- bare Rh(111), ordered monolayer of the phosphonic acid C4H11O3P (R-PO(OH)2 → RPO3H* + ½ H2, R = butyl), 4.02 molecules per nm², 1 per cell: rev-vdW-DF2 (remark: this kind of calculation missed its lab check; such tilts were far too large) inclination of the molecular tails to the surface normal 58 °
- bare (111)-oriented aluminum surface, ordered monolayer of the sulfonic acid C12H26O3S (R-SO3H → RSO3* + ½ H2, R = dodecyl), molecules packed at 3.63 per nm², 1 to a cell: rev-vdW-DF2 (remark: this kind of calculation missed its lab check; such tilts were far too large) inclination of the molecular tails to the surface normal 48 °
- clean (110) facet of NiAl, ordered monolayer of the carboxylic acid C12H24O2 (R-COOH → RCOO* + ½ H2, R = undecyl), molecules packed at 4.33 per nm², 1 to a cell: rev-vdW-DF2 (remark: this kind of calculation missed its lab check; such tilts were far too large) inclination of the molecular tails to the surface normal 40 °
- bare (111)-oriented iridium surface, ordered monolayer of the thiol C10H5F17S (R-SH → RS* + ½ H2, R = 1H,1H,2H,2H-perfluorodecyl), molecules packed at 2.24 per nm², 1 to a cell: rev-vdW-DF2 (remark: this kind of calculation missed its lab check; such tilts were far too large) inclination of the molecular tails to the surface normal 57 °